Formula; System; Functional; Remark; Isotropic ⁷⁵As hyperfine coupling a [MHz]; Axial ⁷⁵As hyperfine coupling b (A∥ = a + 2b) [MHz]
zinc-blende gallium monoarsenide; Ga–N defect pair (Ga_{As}–N_{As}), charge 0, spin 1, about Cs symmetry, nucleus: As with 4 Ga at 2.44 to 2.56 Å, 3.81 Å from the atom with the most spin, mean of 2 alike; r2SCAN on HSE06 geometries; "the ground state is unsure; the isotropic part lacks core polarization; in a test radical the isotropic part was over 25% off the all-electron value"; 29.4; 6.75